Simulation summary

Calculations on a free-standing ZrO2 slab (parent phase: antipolar orthorhombic Pbca, orientation: (211), cation layers: 5) (ε_∥ = +3% (biaxial), both faces clean, (hkl) in the 10.1 × 5.3 × 5.1 Å setting) with r2SCAN+rVV10 (remark: not checked against measurements) yield an effective coordination number in cation layer 1 from the surface, averaged over both faces of 5.2, an effective coordination number in cation layer 2 from the surface, averaged over both faces of 6.7 and an effective coordination number in cation layer 3 from the surface, averaged over both faces of 6.8. With r2SCAN+rVV10, we obtain for an isolated slab with 8 metal-atom layers built from bulk ferroelectric Pca21 HfO2 in the (011) orientation (c as the polar axis, uptake of 3 NH3 per surface in a 37 Å² cell) (remark: not checked against measurements) an effective coordination number (ECoN) of cation layer 1 from the positive polar face of 6.3, an effective coordination number (ECoN) of cation layer 2 from the positive polar face of 6.9, an effective coordination number (ECoN) of cation layer 3 from the positive polar face of 6.4, an effective coordination number (ECoN) of cation layer 4 from the positive polar face of 6.5, an effective coordination number (ECoN) of cation layer 5 from the positive polar face of 6.4 and an effective coordination number (ECoN) of cation layer 6 from the positive polar face of 6.6.